Calculated properties

H_Co in FM Co(0001) (site depth 1.9 Å), H at the vacancy edge, cost of creating the vacancy included by rev-vdW-DF2 => perpendicular height of hydrogen measured from the outermost atoms of the clean surface -3.01 Å, shift of H from its lattice site 1.07 Å, r(H–nearest Co) 1.71 Å, partial charge on H from Bader analysis -0.18 e, Δm of the slab -1.9 μ_B, maximum atomic displacement d_max in the host 0.07 Å
the transition state for diffusion of H into the Si-terminated ZrSi2(021) surface, axes c < a < b, the most weakly bound atom of an adsorbed layer of 9.8 H atoms/nm² (6 per cell), with the others left on the surface, between its most stable site up to 2.58 Å deep and that 2.58 to 5.16 Å deep by rev-vdW-DF2 => perpendicular height of hydrogen measured from the outermost atoms of the clean surface -3.39 Å, r(H–nearest Si) 1.67 Å, r(H–nearest Zr) 2.01 Å, distance from H to its nearest H neighbor in the adlayer 4.67 Å, partial charge on H from Bader analysis -0.53 e
atomic H on the Co/Si-terminated CoSi2(110) surface, the most weakly bound atom of an adsorbed layer of 9.9 H atoms/nm² (8 per cell), with the others left on the surface, most stable site by rev-vdW-DF2 (remark: metastable, as a structure with another adatom moved lies lower) => perpendicular height of hydrogen measured from the outermost atoms of the clean surface 1.09 Å, r(H–nearest Co) 1.67 Å, r(H–nearest Si) 1.68 Å, distance from H to its nearest H neighbor in the adlayer 2.31 Å, partial charge on H from Bader analysis -0.44 e
H/Mo(111) penetration TS, 9.7×10¹⁴ H atoms/cm² adlayer (5 per cell), weakest-bound atom, others on the surface, between most stable sites at ≤ 2.15 Å and 2.15–4.3 Å depth by rev-vdW-DF2 => perpendicular height of hydrogen measured from the outermost atoms of the clean surface -4.61 Å, r(H–nearest Mo) 1.77 Å, distance from H to its nearest H neighbor in the adlayer 5.20 Å, partial charge on H from Bader analysis -0.48 e